Computed values

compound & space group & system & functional & result \\
\hline
MoPtCo & P2$_1$/m & - & HSEsol & density of states within about 0.2 eV of the Fermi level 0.490 states/eV per atom; spin polarisation near the Fermi level -19.29 %; largest spin moment on one atom 1.887 μB \\
BaZnGa2Ge & I-4m2 & - & r2SCAN & density of states within about 0.2 eV of the Fermi level 0.273 states/eV per atom \\
Sc$_4$SbTe$_4$ & C2/m & - & HISS & density of states within about 0.2 eV of the Fermi level 0.247 states/eV per atom \\
Pt$_2$NiAl$_3$ & P-4m2 & at 16 GPa & v2-sregTM & density of states within about 0.2 eV of the Fermi level 0.460 states/eV per atom \\
CrAg5 & Cmmm & - & r2SCAN & density of states within about 0.2 eV of the Fermi level 0.287 states/eV per atom; spin polarisation near the Fermi level -11.88 %; largest spin moment on one atom 4.038 μB \\
Fe2Co3Ni4 & C2/m & - & PBEsol & density of states within about 0.2 eV of the Fermi level 0.904 states/eV per atom; spin polarisation near the Fermi level -62.80 %; largest spin moment on one atom 2.650 μB \\
ScBi$_2$Sb & Cmc2$_1$ & - & PBEsol & density of states within about 0.2 eV of the Fermi level 0.549 states/eV per atom \\
Ti$_2$Sn & P6$_3$/mmc & +2.4% biaxial strain in the (10-10) plane, other dimensions held & PBEsol & density of states within about 0.2 eV of the Fermi level 0.691 states/eV per atom; energy relative to the unstrained cell 17.43 meV/atom; mean in-plane stress, positive in tension 6.162 GPa \\
NbIr & P4/mmm & -1% uniaxial strain along [001] & LDA & density of states within about 0.2 eV of the Fermi level 0.806 states/eV per atom; mean Fermi velocity 6.176 10⁵ m/s; uniaxial stress, positive in tension -3.222 GPa \\
HfZrCo$_2$Pt$_2$Zn$_2$ & P-4m2 & - & PBEsol+SOC & density of states within about 0.2 eV of the Fermi level 0.467 states/eV per atom; largest spin moment on one atom 0.903 μB; largest orbital moment on one atom, in size 0.033 μB \\
PtGe2 & Pnnm & - & TPSS & density of states within about 0.2 eV of the Fermi level 0.358 states/eV per atom \\
Y4AuZn & P4/mmm & +2.4% biaxial strain in the (001) plane, other dimensions held & r2SCAN & density of states within about 0.2 eV of the Fermi level 1.247 states/eV per atom; energy relative to the unstrained cell 12.18 meV/atom; mean in-plane stress, positive in tension 2.969 GPa \\
Pd$_3$Zn & Cmmm & on the lattice of Pd3Au & LDA & density of states within about 0.2 eV of the Fermi level 0.920 states/eV per atom; mean Fermi velocity 3.714 10⁵ m/s \\
B1 ScSe & - & -4.5% biaxial strain in the (111) plane, other dimensions held & PBEsol & density of states within about 0.2 eV of the Fermi level 0.508 states/eV per atom; mean Fermi velocity 7.299 10⁵ m/s; energy relative to the unstrained cell 54.87 meV/atom; mean in-plane stress, positive in tension -10.96 GPa \\
GdCuAl$_4$Ge$_2$ & R-3m & - & HSE06 & density of states within about 0.2 eV of the Fermi level 0.142 states/eV per atom; spin polarisation near the Fermi level 6.45 %; largest spin moment on one atom 7.096 μB \\